Within transition-state theory on HSE06-D3(BJ)//r²SCAN+rVV10, the reaction Ga(C2H5)3(g) → Ga(C2H5)2* + C2H5* (dissociative adsorption; Ga(C2H5)2 goes to the Ge rest atom and C2H5 to the Ge adatom) at an adatom and the nearest rest atom (bare Ge and bare Ge) on clean Ge(111)-2×2 with adatoms (1.66 nm² cell) (remark: r2SCAN+rVV10 missed its lab check on barriers) is found to have a log10 k_ads→TS (k in s⁻¹) at 300 °C of 8.8, a log10 k_ads→TS (k in s⁻¹) at 400 °C of 9.4 and a log10 k_ads→TS (k in s⁻¹) at 500 °C of 9.8.
The reaction O-W(NtBu)2(NMe2)* + H → O-W(NtBu)2* + HNMe2 (ligand's removal by a hydrogen atom; following O-H* + W(NtBu)2(NMe2)2 → O-W(NtBu)2(NMe2)* + HNMe2; the grafted W is bonded to one O of the surface) on α-cristobalite SiO2(101) with 4.9 single silanols per nm² (1.63 nm² cell) was studied in transition-state theory on rev-vdW-DF2//r²SCAN+rVV10 (remark: not checked against measurements; the products lie above the transition state; the surface has already gained unpaired spins), where its log10 surface reaction rate constant (s⁻¹, from the adsorbed state, 100 °C) equals 7.3, its log10 surface reaction rate constant (s⁻¹, from the adsorbed state, 200 °C) equals 8.5, its log10 surface reaction rate constant (s⁻¹, from the adsorbed state, 300 °C) equals 9.3 and its log10 surface reaction rate constant (s⁻¹, from the adsorbed state, 400 °C) equals 9.9.